Simulation summary

- Mg$_{3}$WN$_{4}$ (Pmn2$_{1}$): r²SCAN density 5.07 g/cm³, E$_{hull}$ (compound itself excluded from the hull) -149 meV/atom, cohesive energy of the solid 5.11 eV per atom
- Y$_{16}$Rh$_{15}$In (Fm$\bar{3}$m): r²SCAN density 7.87 g/cm³, E$_{hull}$ (compound itself excluded from the hull) 26 meV/atom, cohesive energy of the solid 5.52 eV per atom, DOS(E$_{F}$) 0.47 per eV per atom
- NaErTi$_{2}$O$_{6}$ (Pmc2$_{1}$): r²SCAN density 5.81 g/cm³, E$_{hull}$ (compound itself excluded from the hull) -33 meV/atom
- Ca$_{2}$H$_{3}$Br (P$\bar{3}$m1): r²SCAN density 3.01 g/cm³, E$_{hull}$ (compound itself excluded from the hull) 14 meV/atom, cohesive energy of the solid 3.17 eV per atom